Simulation summary

r2SCAN+D3(BJ) gives CaClI in C2/m (under an applied pressure of 1 GPa) a minimum optical phonon frequency ω_min at the Γ point (imaginary modes negative) of 42.73 1/cm.